Relaxed structures from a DFT study of interstitial K at the 90° Shockley partial in Si (Fd-3m)

They can include metastable forms and reference structures, such as a clean host or a free molecule. Learned potentials proposed many of the starting structures, and made any amorphous part.

The defect in the dipole's cell (KSi576, net moment 1 μB), relaxed in r2SCAN:
577
Lattice="18.8433 -18.9121 -0.0004 21.0148 18.9121 -0.0003 0 0 15.3992" pbc="T T T"
Si 16.457 -13.006 0.021
Si 23.098 -12.981 0.031
Si 18.672 -12.21 0.02
Si 25.271 -12.139 0.032
Si 11.93 -9.852 0.008
Si 7.475 -6.638 0.024
Si 9.709 -5.782 0.025
Si 9.701 -3.368 0.048
Si 30.666 3.45 0.011
Si 32.942 6.66 0.012
Si 28.487 9.883 0.003
Si 15.186 12.169 0.025
Si 21.771 12.197 0.012
Si 23.982 12.995 0.024
Si 17.303 15.29 0.007
Si 19.466 16.139 0.042
Si 21.024 -16.149 0.066
Si 16.557 -15.366 0.057
Si 31.956 -2.832 0.125
Si 5.083 -2.746 0.078
Si 38.093 -0.406 0.08
Si 2.525 0.408 0.132
Si 35.881 0.374 0.067
Si 35.364 2.712 0.062
Si 8.65 2.898 0.117
Si 4.354 3.576 0.078
Si 23.891 15.354 0.055
Si 4.769 -0.389 0.22
Si 9.096 0.62 0.513
Si 32.518 -0.606 0.722
Si 11.363 0.629 1.415
Si 15.742 -0.399 1.696
Si 28.866 -0.435 1.733
Si 19.895 -3.553 1.839
Si 13.15 -3.473 1.813
Si 15.447 -2.743 1.819
Si 22.132 -2.743 1.844
Si 34.681 -0.584 1.825
Si 22.405 -0.392 1.789
Si 18.003 0.389 1.773
Si 24.665 0.404 1.765
Si 18.283 2.736 1.824
Si 24.953 2.753 1.844
Si 11.778 2.91 1.778
Si 20.517 3.544 1.843
Si 13.992 3.596 1.804
Si 14.056 5.935 1.847
Si 19.796 -12.997 1.947
Si 15.279 -12.263 1.934
Si 21.992 -12.195 1.949
Si 15.276 -9.877 1.907
Si 21.958 -9.841 1.912
Si 28.527 -9.794 1.872
Si 17.512 -9.08 1.903
Si 10.814 -9.017 1.93
Si 24.155 -9.026 1.91
Si 30.748 -6.778 1.879
Si 17.552 -6.711 1.87
Si 24.181 -6.68 1.881
Si 10.83 -6.615 1.938
Si 13.088 -5.853 1.863
Si 19.786 -5.914 1.871
Si 26.389 -5.892 1.87
Si 26.471 -3.547 1.853
Si 28.682 -2.789 1.883
Si 27.243 3.504 1.851
Si 34.055 5.806 1.93
Si 20.632 5.903 1.872
Si 27.325 5.884 1.884
Si 16.261 6.703 1.868
Si 22.863 6.697 1.884
Si 29.572 6.686 1.913
Si 9.69 6.802 1.859
Si 16.285 9.05 1.907
Si 22.903 9.059 1.911
Si 29.599 9.073 1.925
Si 11.907 9.817 1.872
Si 18.488 9.839 1.907
Si 25.132 9.85 1.921
Si 18.46 12.189 1.937
Si 25.114 12.22 1.948
Si 20.659 12.983 1.941
Si 17.714 -16.155 1.978
Si 19.904 -15.352 1.982
Si 32.939 -6.02 1.979
Si 6.323 -5.88 1.96
Si 32.933 -3.703 2.045
Si 6.254 -3.509 1.995
Si 35.098 -2.884 1.958
Si 8.475 -2.647 2.01
Si 1.474 -0.402 2.05
Si 39.106 0.405 2.016
Si 31.712 2.655 1.988
Si 5.443 2.769 2.016
Si 34.059 3.389 1.951
Si 7.571 3.663 2.028
Si 7.512 5.995 1.962
Si 20.565 15.333 1.968
Si 22.755 16.145 1.984
Si 31.012 0.366 2.15
Si 5.816 0.422 2.181
Si 8.094 -0.31 2.372
Si 12.377 -0.305 3.411
Si 14.668 0.403 3.593
Si 16.551 -3.543 3.748
Si 12.03 -2.647 3.73
Si 19.085 -0.407 3.703
Si 25.629 -0.392 3.736
Si 21.342 0.401 3.726
Si 27.85 0.374 3.674
Si 14.996 2.747 3.721
Si 17.219 3.534 3.749
Si 10.777 3.761 3.728
Si 18.634 -9.858 3.83
Si 11.932 -9.847 3.848
Si 25.231 -9.823 3.839
Si 14.171 -9.05 3.824
Si 20.85 -9.06 3.829
Si 27.427 -9.045 3.799
Si 14.201 -6.67 3.791
Si 20.881 -6.701 3.799
Si 27.432 -6.725 3.792
Si 29.649 -6.04 3.793
Si 16.454 -5.906 3.787
Si 23.095 -5.896 3.8
Si 29.67 -3.733 3.788
Si 23.194 -3.541 3.773
Si 18.811 -2.757 3.757
Si 25.413 -2.748 3.772
Si 35.659 0.335 3.821
Si 28.32 2.714 3.809
Si 21.604 2.753 3.766
Si 23.862 3.544 3.78
Si 17.326 5.889 3.786
Si 23.969 5.908 3.807
Si 10.783 6.066 3.771
Si 13 6.746 3.775
Si 19.541 6.691 3.8
Si 26.221 6.682 3.82
Si 19.578 9.048 3.831
Si 13.004 9.069 3.8
Si 26.256 9.062 3.845
Si 15.205 9.829 3.846
Si 21.792 9.844 3.84
Si 21.011 -16.156 3.918
Si 16.51 -15.391 3.87
Si 16.444 -13.023 3.854
Si 23.087 -12.993 3.88
Si 18.659 -12.221 3.859
Si 25.259 -12.157 3.88
Si 7.479 -6.646 3.881
Si 9.711 -5.785 3.877
Si 9.703 -3.37 3.899
Si 31.794 -2.848 3.936
Si 5.078 -2.747 3.932
Si 37.955 -0.429 3.863
Si 35.286 2.683 3.861
Si 30.618 3.541 3.861
Si 4.343 3.566 3.93
Si 30.675 5.904 3.857
Si 32.945 6.667 3.852
Si 28.492 9.871 3.864
Si 15.182 12.162 3.907
Si 21.765 12.203 3.869
Si 17.364 12.969 3.875
Si 23.978 12.997 3.877
Si 17.297 15.311 3.919
Si 23.883 15.356 3.91
Si 19.464 16.138 3.896
Si 2.497 0.4 4.002
Si 8.652 2.899 3.965
Si 4.753 -0.392 4.084
Si 31.209 -0.593 4.272
Si 9.101 0.621 4.362
Si 32.943 0.844 4.737
Si 11.365 0.63 5.264
Si 29.021 -0.656 5.409
Si 15.745 -0.399 5.543
Si 18.006 0.389 5.617
Si 11.777 2.911 5.628
Si 28.524 -9.795 5.721
Si 30.735 -6.772 5.733
Si 17.564 -6.691 5.718
Si 24.155 -6.711 5.729
Si 13.091 -5.857 5.713
Si 19.794 -5.905 5.719
Si 26.36 -5.948 5.716
Si 26.416 -3.616 5.696
Si 13.153 -3.476 5.663
Si 19.893 -3.548 5.688
Si 28.628 -2.938 5.7
Si 15.452 -2.745 5.668
Si 22.123 -2.744 5.692
Si 22.38 -0.393 5.675
Si 24.625 0.408 5.679
Si 18.283 2.738 5.672
Si 24.944 2.754 5.718
Si 31.986 2.823 5.662
Si 20.518 3.543 5.692
Si 27.233 3.508 5.74
Si 13.99 3.597 5.652
Si 14.053 5.935 5.694
Si 20.632 5.901 5.721
Si 16.262 6.69 5.716
Si 22.864 6.696 5.734
Si 9.69 6.801 5.708
Si 11.907 9.82 5.725
Si 17.668 -16.161 5.803
Si 19.872 -15.366 5.827
Si 13.122 -12.965 5.783
Si 19.775 -13.009 5.792
Si 15.343 -12.188 5.775
Si 21.975 -12.212 5.796
Si 21.94 -9.858 5.76
Si 15.308 -9.825 5.752
Si 17.536 -9.051 5.75
Si 24.136 -9.052 5.759
Si 10.819 -9.026 5.782
Si 10.833 -6.621 5.788
Si 6.326 -5.882 5.812
Si 32.906 -5.941 5.819
Si 6.257 -3.511 5.843
Si 34.995 -2.75 5.808
Si 34.678 -0.395 5.815
Si 38.962 0.386 5.839
Si 34.213 3.596 5.785
Si 27.324 5.884 5.757
Si 7.512 5.993 5.81
Si 29.578 6.667 5.8
Si 16.29 9.03 5.755
Si 22.904 9.058 5.76
Si 29.604 9.061 5.798
Si 18.485 9.839 5.761
Si 25.133 9.85 5.772
Si 18.456 12.19 5.796
Si 25.115 12.219 5.797
Si 20.649 12.995 5.797
Si 20.554 15.351 5.829
Si 22.745 16.152 5.839
Si 32.847 -3.588 5.878
Si 8.477 -2.648 5.859
Si 1.383 -0.405 5.896
Si 5.445 2.769 5.863
Si 7.572 3.662 5.877
Si 5.827 0.424 6.026
Si 8.101 -0.31 6.221
Si 12.379 -0.305 7.26
K 31.46 0.337 7.313
Si 28.101 0.279 7.44
Si 14.67 0.404 7.442
Si 25.776 -0.423 7.543
Si 14.202 -6.669 7.644
Si 27.413 -6.748 7.648
Si 16.456 -5.906 7.639
Si 16.552 -3.544 7.601
Si 23.183 -3.542 7.619
Si 18.811 -2.758 7.612
Si 25.404 -2.766 7.61
Si 12.032 -2.647 7.579
Si 19.065 -0.406 7.561
Si 21.311 0.404 7.589
Si 14.995 2.749 7.57
Si 28.41 2.653 7.625
Si 21.595 2.754 7.621
Si 17.218 3.531 7.599
Si 23.852 3.552 7.64
Si 10.776 3.761 7.578
Si 17.325 5.886 7.637
Si 10.782 6.066 7.622
Si 12.999 6.743 7.625
Si 19.54 6.688 7.648
Si 13.002 9.064 7.65
Si 16.55 -15.359 7.734
Si 16.454 -12.996 7.71
Si 23.08 -13 7.727
Si 18.67 -12.211 7.715
Si 25.253 -12.167 7.728
Si 11.935 -9.842 7.708
Si 18.637 -9.85 7.682
Si 25.22 -9.836 7.689
Si 20.851 -9.059 7.682
Si 27.418 -9.064 7.651
Si 14.177 -9.049 7.677
Si 20.88 -6.7 7.65
Si 7.481 -6.646 7.734
Si 29.63 -6.063 7.657
Si 23.094 -5.901 7.651
Si 9.714 -5.787 7.727
Si 29.61 -3.762 7.669
Si 9.705 -3.372 7.748
Si 35.338 2.774 7.736
Si 30.75 3.404 7.687
Si 30.733 5.819 7.712
Si 23.966 5.913 7.661
Si 26.216 6.691 7.677
Si 32.966 6.675 7.712
Si 19.579 9.044 7.678
Si 26.256 9.068 7.698
Si 15.203 9.829 7.674
Si 21.791 9.845 7.686
Si 28.494 9.872 7.723
Si 15.175 12.163 7.713
Si 21.767 12.204 7.713
Si 17.344 13.004 7.712
Si 23.979 13 7.723
Si 17.24 15.362 7.738
Si 19.421 16.161 7.75
Si 21.003 -16.157 7.757
Si 5.081 -2.744 7.776
Si 37.913 -0.396 7.795
Si 2.488 0.4 7.815
Si 35.63 0.412 7.801
Si 8.651 2.899 7.815
Si 4.337 3.562 7.774
Si 23.889 15.359 7.754
Si 31.755 -2.931 7.883
Si 4.747 -0.39 7.912
Si 9.104 0.622 8.211
Si 11.367 0.631 9.114
Si 28.878 -0.711 9.438
Si 15.738 -0.399 9.396
Si 13.152 -3.476 9.514
Si 19.9 -3.549 9.542
Si 15.45 -2.745 9.519
Si 22.136 -2.744 9.548
Si 22.417 -0.395 9.493
Si 17.995 0.389 9.474
Si 24.686 0.395 9.473
Si 18.277 2.737 9.524
Si 24.975 2.744 9.546
Si 11.778 2.914 9.478
Si 20.51 3.543 9.543
Si 13.991 3.601 9.504
Si 14.052 5.941 9.547
Si 13.092 -13.014 9.647
Si 19.786 -13.002 9.645
Si 15.323 -12.215 9.635
Si 21.982 -12.213 9.648
Si 21.937 -9.863 9.613
Si 15.297 -9.844 9.608
Si 28.519 -9.803 9.575
Si 17.529 -9.061 9.604
Si 24.129 -9.066 9.612
Si 10.82 -9.024 9.637
Si 30.737 -6.795 9.588
Si 17.561 -6.698 9.571
Si 24.134 -6.732 9.585
Si 10.832 -6.62 9.641
Si 26.333 -5.987 9.575
Si 13.09 -5.857 9.565
Si 19.794 -5.908 9.573
Si 26.323 -3.669 9.554
Si 28.507 -3 9.572
Si 31.13 -1.358 9.561
Si 27.28 3.481 9.554
Si 20.629 5.9 9.569
Si 27.343 5.864 9.584
Si 29.605 6.625 9.64
Si 16.261 6.7 9.562
Si 22.858 6.701 9.583
Si 9.686 6.795 9.561
Si 16.286 9.043 9.597
Si 29.615 9.035 9.639
Si 22.902 9.062 9.608
Si 11.903 9.803 9.579
Si 18.483 9.846 9.6
Si 25.13 9.857 9.62
Si 18.454 12.2 9.624
Si 25.115 12.225 9.644
Si 20.651 12.997 9.636
Si 17.698 -16.146 9.666
Si 19.894 -15.356 9.679
Si 32.944 -6.063 9.677
Si 6.324 -5.875 9.658
Si 32.896 -3.752 9.739
Si 6.258 -3.505 9.69
Si 34.992 -2.771 9.687
Si 8.478 -2.646 9.706
Si 1.44 -0.4 9.732
Si 39.053 0.41 9.685
Si 31.949 2.676 9.709
Si 5.439 2.768 9.71
Si 34.184 3.525 9.671
Si 7.568 3.66 9.726
Si 7.507 5.99 9.661
Si 20.555 15.353 9.66
Si 22.749 16.151 9.678
Si 34.623 -0.417 9.801
Si 5.818 0.423 9.864
Si 8.097 -0.309 10.063
Si 32.396 0.392 10.336
Si 12.376 -0.305 11.111
Si 27.962 0.315 11.344
Si 14.665 0.404 11.293
Si 12.03 -2.647 11.429
Si 19.081 -0.407 11.4
Si 25.697 -0.409 11.414
Si 21.338 0.401 11.419
Si 14.994 2.748 11.42
Si 17.215 3.536 11.449
Si 10.776 3.762 11.429
Si 18.642 -9.846 11.536
Si 25.228 -9.828 11.543
Si 14.173 -9.053 11.53
Si 20.856 -9.055 11.535
Si 27.426 -9.053 11.506
Si 14.201 -6.672 11.495
Si 20.883 -6.698 11.506
Si 27.429 -6.735 11.503
Si 29.652 -6.058 11.514
Si 16.455 -5.907 11.49
Si 23.096 -5.897 11.509
Si 29.615 -3.757 11.497
Si 16.552 -3.544 11.451
Si 23.186 -3.541 11.488
Si 18.813 -2.757 11.461
Si 25.404 -2.758 11.486
Si 28.381 2.66 11.485
Si 21.602 2.752 11.46
Si 23.861 3.545 11.466
Si 17.323 5.891 11.485
Si 23.969 5.908 11.497
Si 10.782 6.067 11.475
Si 12.999 6.748 11.48
Si 19.538 6.69 11.493
Si 26.221 6.684 11.505
Si 19.579 9.045 11.518
Si 13.003 9.071 11.51
Si 26.257 9.064 11.535
Si 15.214 9.807 11.542
Si 21.79 9.847 11.533
Si 21.011 -16.153 11.614
Si 16.573 -15.347 11.594
Si 16.466 -12.989 11.566
Si 23.086 -12.994 11.581
Si 18.679 -12.204 11.567
Si 25.259 -12.16 11.583
Si 11.932 -9.851 11.56
Si 7.479 -6.645 11.574
Si 9.712 -5.785 11.576
Si 9.704 -3.37 11.598
Si 31.738 -2.836 11.609
Si 5.081 -2.742 11.623
Si 38.042 -0.398 11.622
Si 35.82 0.419 11.607
Si 35.378 2.762 11.594
Si 30.728 3.37 11.62
Si 4.344 3.567 11.628
Si 30.719 5.796 11.584
Si 32.954 6.66 11.573
Si 28.494 9.871 11.555
Si 15.203 12.13 11.593
Si 21.767 12.206 11.557
Si 17.368 12.982 11.558
Si 23.979 13.001 11.57
Si 17.285 15.334 11.582
Si 23.888 15.359 11.599
Si 19.457 16.15 11.591
Si 2.513 0.406 11.668
Si 8.65 2.901 11.664
Si 4.762 -0.387 11.764
Si 9.099 0.623 12.058
Si 31.401 -0.566 12.36
Si 11.363 0.63 12.963
Si 29.094 -0.583 13.152
Si 15.743 -0.399 13.242
Si 18.004 0.39 13.315
Si 24.638 0.405 13.341
Si 11.776 2.911 13.328
Si 28.531 -9.787 13.429
Si 17.56 -6.697 13.422
Si 24.176 -6.69 13.436
Si 13.088 -5.857 13.415
Si 19.791 -5.907 13.425
Si 26.386 -5.916 13.426
Si 26.452 -3.578 13.411
Si 13.152 -3.476 13.364
Si 19.893 -3.549 13.395
Si 28.672 -2.871 13.416
Si 15.45 -2.745 13.368
Si 22.124 -2.742 13.405
Si 22.389 -0.392 13.356
Si 18.282 2.74 13.37
Si 24.948 2.753 13.393
Si 20.517 3.544 13.386
Si 27.237 3.507 13.391
Si 13.99 3.595 13.353
Si 14.054 5.933 13.396
Si 20.63 5.903 13.416
Si 27.323 5.883 13.43
Si 16.264 6.689 13.42
Si 22.862 6.697 13.425
Si 9.693 6.807 13.414
Si 11.91 9.834 13.439
Si 18.492 9.828 13.448
Si 17.704 -16.148 13.529
Si 19.9 -15.35 13.536
Si 13.108 -13.013 13.498
Si 19.792 -12.995 13.5
Si 15.331 -12.209 13.489
Si 21.99 -12.198 13.501
Si 15.3 -9.84 13.46
Si 21.954 -9.844 13.465
Si 17.53 -9.058 13.456
Si 10.816 -9.024 13.485
Si 24.151 -9.034 13.464
Si 30.752 -6.755 13.454
Si 10.831 -6.619 13.49
Si 32.943 -5.975 13.497
Si 6.323 -5.877 13.503
Si 32.907 -3.64 13.541
Si 6.255 -3.507 13.538
Si 35.048 -2.774 13.504
Si 34.849 -0.403 13.543
Si 39.099 0.412 13.546
Si 34.214 3.528 13.527
Si 7.516 5.998 13.514
Si 29.578 6.661 13.473
Si 16.294 9.027 13.46
Si 22.902 9.059 13.453
Si 29.604 9.057 13.479
Si 25.131 9.85 13.464
Si 18.471 12.176 13.47
Si 25.114 12.22 13.491
Si 20.661 12.989 13.488
Si 20.57 15.344 13.512
Si 22.761 16.149 13.531
Si 8.475 -2.646 13.556
Si 1.472 -0.399 13.589
Si 31.997 2.678 13.586
Si 5.448 2.772 13.562
Si 7.574 3.666 13.578
Si 5.825 0.426 13.719
Si 8.099 -0.309 13.915
Si 32.678 0.399 14.007
Si 12.377 -0.304 14.96
Si 14.67 0.404 15.142
Si 28.058 0.355 15.115
Si 25.761 -0.393 15.223
Si 14.198 -6.673 15.345
Si 16.451 -5.909 15.341
Si 16.548 -3.546 15.302
Si 23.207 -3.532 15.327
Si 18.806 -2.758 15.312
Si 25.432 -2.736 15.322
Si 12.029 -2.645 15.278
Si 19.068 -0.406 15.254
Si 21.315 0.405 15.276
Si 14.997 2.747 15.27
Si 28.359 2.705 15.303
Si 21.596 2.756 15.313
Si 17.221 3.532 15.301
Si 23.853 3.551 15.323
Si 10.776 3.759 15.279
Si 17.328 5.887 15.341
Si 10.784 6.064 15.323
Si 13.002 6.741 15.326
Si 19.543 6.689 15.347
Si 18.64 -9.85 15.385
Si 25.251 -9.799 15.391
Si 14.168 -9.055 15.38
Si 20.855 -9.053 15.384
Si 27.451 -9.007 15.355
Si 20.888 -6.695 15.352
Si 27.477 -6.672 15.353
Si 23.103 -5.887 15.353
Si 29.695 -5.928 15.367
Si 29.748 -3.581 15.377
Si 30.696 5.846 15.396
Si 23.963 5.913 15.351
Si 26.213 6.689 15.361
Si 19.581 9.045 15.376
Si 13.009 9.061 15.352
Si 26.252 9.068 15.388
Si 15.207 9.833 15.381
Si 21.795 9.84 15.384
Si 17.378 12.954 15.395
